Computed values

When Ba₄Mn₄MoO₂₈P₇ [P1] is calculated with r2SCAN+U, the bulk modulus B_0 is 63 GPa.
When O₇P₂Tl₄ [P3̄m1] is calculated with DFT (r2SCAN), the modulus of rigidity is 14 GPa and the E-modulus is 38 GPa.
We ran DFT (r2SCAN) on AlC₃Ta₄ [P6₃/mmc] and found that its formation energy is -0.66 eV/atom.
When CsCuZrTe3 [Cmcm] is calculated with r2SCAN+rVV10, the modulus of rigidity is 19 GPa and the E-modulus is 47 GPa.